## Cu7Si in Fm-3m, neutral Cu vacancy (next to 12 Cu), 32-atom cell, Si-rich
HSE06 results
remark: doubtful: it includes the strain energy of another functional's geometry
formation energy: 0.43 eV

## CaAl2Si2 in P63/mmc, neutral V_Si defect, 30-atom cell, μi = μi(pure element)
LDA results
remark: doubtful: it includes the strain energy of another functional's geometry
formation energy: 1.71 eV

## K2Zn3O4 in C2/c, neutral H_i defect, 36-atom cell, μi = μi(pure element)
PBEsol results
formation energy: 0.92 eV

## In6GaAlN8 in Cm, neutral V_In defect (site 6 of 6), 32-atom cell, μi = μi(pure element)
MACE-MPA-0 (machine-learned potential) results
formation energy: 4.88 eV

## NbMo3Se6Te2 in P3m1, neutral Mo-on-Se antisite (site 4 of 6), 36-atom cell, from the pure elements
r2SCAN+rVV10 results
remark: doubtful: the cells may differ in a second way, such as a distortion that only some of them made, so their differences needn't come from the stated change
formation energy: 3.77 eV

## NbRu3Ge2 in P4/mmm, neutral Ru vacancy (13-fold site), 24-atom cell, from the pure elements
HSE06 results
remark: doubtful: it includes the strain energy of another functional's geometry
formation energy: 2.18 eV

## Ti4CO5 in P-1, neutral V_O defect (site 1 of 3), 30-atom cell, μi = μi(pure element)
r²SCAN results
formation energy: 5.64 eV

## Mo2CoAl9 in P1, neutral V_Al defect (site 2 of 5), 36-atom cell, μi = μi(pure element)
HSE06 results
remark: doubtful: it includes the strain energy of another functional's geometry
formation energy: 1.89 eV

## Ge4Bi3InTe10 in Pm, neutral V_Ge defect (site 2 of 4), 36-atom cell, μi = μi(pure element)
MACE-MPA-0 (machine-learned potential) results
remark: doubtful: it includes the strain energy of another functional's geometry
formation energy: 0.86 eV

## Pd9Sn2Bi in P4/mmm, neutral V_Sn defect, 24-atom cell, μi = μi(pure element)
PBEsol results
formation energy: 3.58 eV

## RhAg3Zn4 in P4/mmm, neutral V_Zn defect (next to 8 Ag and 6 Zn), 32-atom cell, μi = μi(pure element)
MACE-MPA-0 (machine-learned potential) results
formation energy: 0.59 eV

## Sc5In3N8 in P2/m, neutral Sc vacancy (site 2 of 4), 32-atom cell, from the pure elements
PET-MAD-S 1.6 (machine-learned potential) results
formation energy: 9.77 eV

## HfZrAu2Ge4 in P4mm, neutral Au_Hf defect, 32-atom cell, μi = μi(pure element)
AM05 results
remark: doubtful: it includes the strain energy of another functional's geometry
formation energy: 2.98 eV

## AcPtI, neutral Ac vacancy in a sheet, 24-atom cell, from the pure elements
GAM results
remark: doubtful: it includes the strain energy of another functional's geometry
formation energy: 2.25 eV

## Ti8PdSi2Sb4 in C2, neutral O_i defect, 30-atom cell, μi = μi(pure element)
PBEsol results
remark: doubtful: it relaxed to a cell whose proportions differ from the given one's by over 8%
formation energy: -2.88 eV

## Sr4CaAl9 in R-3m, neutral Ca_i defect, 28-atom cell, μi = μi(pure element)
MACE-MPA-0 (machine-learned potential) results
formation energy: 0.40 eV

## CaC4O4 in I41/amd, neutral C vacancy (2-fold site), 36-atom cell, from the pure elements
HSE06 results
formation energy: 1.47 eV

## Zr3SSe5 in P3m1, neutral V_S defect, 36-atom cell, μi = μi(pure element)
SevenNet-l3i5+D3(BJ) (machine-learned potential) results
formation energy: 3.49 eV

## half-Heusler TiPdGe, neutral V_Pd defect, 48-atom cell, μi = μi(pure element)
LAK results
remark: doubtful: it includes the strain energy of another functional's geometry
formation energy: 1.62 eV

## SrNi3Si2 in P63/mmc, neutral B_i defect, 36-atom cell, μi = μi(pure element)
mBEEF results
remark: doubtful: it includes the strain energy of another functional's geometry
formation energy: 1.80 eV

## Cd2Zn5S6Se in R3m, neutral Se-on-Zn antisite (site 1 of 5), 42-atom cell, from the pure elements
r2SCAN+rVV10 results
formation energy: 3.81 eV

## CaAuAl in P31m, neutral Au_Ca defect, 27-atom cell, μi = μi(pure element)
HSE06 results
remark: doubtful: it includes the strain energy of another functional's geometry
formation energy: 1.27 eV

## Nb2NiAl3 in P63/mmc, neutral V_Al defect, 36-atom cell, μi = μi(pure element)
BEEF-vdW results
remark: doubtful: it includes the strain energy of another functional's geometry
formation energy: 2.99 eV

## Y2Pt6P in C2/m, neutral Pt_i defect, 36-atom cell, μi = μi(pure element)
PBEsol results
formation energy: 2.54 eV

## TaIrSi in Pnma, neutral Ta_Ir defect, 24-atom cell, μi = μi(pure element)
BLYP results
remark: doubtful: it includes the strain energy of another functional's geometry
formation energy: 2.45 eV

## Sc5As4Se in I4/m, neutral V_Sc defect (next to 4 As and 2 Se), 30-atom cell, μi = μi(pure element)
r2SCAN+SOC results
remark: doubtful: it includes the strain energy of another functional's geometry
formation energy: 3.69 eV

## Zr2IrNi3Si4 in P-4m2, neutral V_Ir defect, 40-atom cell, μi = μi(pure element)
PBEsol results
formation energy: 2.00 eV

## RaB2SnO6 in R-3, neutral B interstitial, 40-atom cell, from the pure elements
HSE06 results
remark: doubtful: it includes the strain energy of another functional's geometry
formation energy: 7.30 eV

## Cd2Zn2STe3 in Pm, neutral Te_S defect, 32-atom cell, μi = μi(pure element)
r2SCAN+rVV10 results
formation energy: 0.82 eV

## Sr2NiSi3 in Pmm2, neutral Si_Ni defect, 24-atom cell, μi = μi(pure element)
SCAN results
remark: doubtful: it includes the strain energy of another functional's geometry
formation energy: 0.56 eV

## Ga5As4Sb in I-4m2, neutral Ga_As defect (site 2 of 2), 30-atom cell, μi = μi(pure element)
r²SCAN results
formation energy: 2.10 eV

## SrAg2GaGe in I4mm, neutral V_Ag defect, 25-atom cell, μi = μi(pure element)
PBEsol results
formation energy: 1.00 eV